Calculated properties

Task: estimate the r2SCAN+rVV10 result for HfGeS in P4/nmm.
Answer: formation energy -1.2 eV/atom

Q: What does DFT-r2SCAN give for V4GaC2 in P63/mmc?
A: The formation energy is -0.6 eV/atom.

Task: estimate the DFT-r2SCAN result for GaSBr7 in Pc.
Answer: formation energy -0.5 eV/atom

Q: What does r2SCAN+rVV10 give for K2Se2 in P-62m?
A: The formation energy is -1.1 eV/atom.

Task: estimate the r2SCAN+rVV10 result for Sc3AlO6 in Ia-3.
Answer: formation energy -3.7 eV/atom

Q: What does DFT-r2SCAN give for Hf5TaN6 in C2/m?
A: The formation energy is -1.7 eV/atom.

Task: estimate the DFT-r2SCAN result for Sr3TiO5 in I4/mcm.
Answer: formation energy -3.2 eV/atom

Q: What does DFT-r2SCAN give for natisite-type Na2TiGeO5?
A: The formation energy is -2.4 eV/atom.

Q: What does DFT-r2SCAN give for CaNi4Zn in Cmmm?
A: The formation energy is -0.2 eV/atom.

Q: What does r2SCAN+rVV10 give for Sr3Sn4Bi in I4/mcm?
A: The formation energy is -0.7 eV/atom.

Q: What does r2SCAN+rVV10 give for Cu15Mg8Ge8MoTe32 in I-4?
A: The formation energy is -0.3 eV/atom.

Q: What does DFT-r2SCAN give for Lu6Cu23 in Fm-3m?
A: The formation energy is -0.2 eV/atom.